Calculated properties

Calculations on a H interstitial defect (H_i) in CuMg2InS4 (space group I-42m) (at the defect's most favorable μ limit) with r2SCAN with HSE06 band edges yield a formation energy with Fermi level at valence band top (charge +1) of 0.29 eV, a formation energy with Fermi level at valence band top (charge 0) of 2.14 eV and a formation energy with Fermi level at valence band top (charge -1) of 3.55 eV.